First-principles data

Al by PBEsol => density of states within about 0.2 eV of the Fermi level 0.407 states/eV per atom, mean Fermi velocity 14.27 10⁵ m/s, elastic constant C11 118.1 GPa, elastic constant C12 65.38 GPa, elastic constant C44 34.60 GPa, Drude plasma energy (mean over directions) 12.36 eV [experimental value: C11 = 106.8 GPa (fcc, 298 K), C12 = 62 GPa (fcc, single crystal, 298 K), C44 = 28.21 GPa (cubic, single crystal), plasma energy = 14.8 eV]
NbCo2Ga in P4/mmm by PBEsol => density of states within about 0.2 eV of the Fermi level 0.709 states/eV per atom, mean Fermi velocity 3.907 10⁵ m/s, shear modulus (Hill average) 90.73 GPa, Young's modulus (Hill average) 238.8 GPa, elastic constant C11 319.2 GPa, elastic constant C12 156.1 GPa
hcp Cd in P63/mmc by PBEsol => density of states within about 0.2 eV of the Fermi level 0.215 states/eV per atom, mean Fermi velocity 14.42 10⁵ m/s
trigonal Nb2B in P-3m1 by r2SCAN => density of states within about 0.2 eV of the Fermi level 0.642 states/eV per atom, elastic constant C11 366.9 GPa, elastic constant C12 117.2 GPa, elastic constant C13 96.58 GPa, elastic constant C33 342.4 GPa, elastic constant C44 15.16 GPa